Simulation summary

r2SCAN+rVV10 gives the Au(100) surface carrying 8.9 adsorbed chlorine atoms per nm², with no termination before adsorption (1.34 nm^2 surface supercell) (remark: a rebuilt layer, which a real surface needn't reach) an avg. Bader partial charge, added Cl on 2 Au of -0.35 e and an average Cl-Au distance for added Cl with 2 bonded Au neighbors of 2.454 Å.
r2SCAN+rVV10 gives Si(111), with one F on each top Si atom, after adsorbing 1.7 F per nm² (1.15 nm² cell) (remark: a rebuilt layer, which a real surface needn't reach) an avg. Bader partial charge, added F on 1 Si of -0.88 e and an average F-Si distance for added F with 1 bonded Si neighbors of 1.599 Å.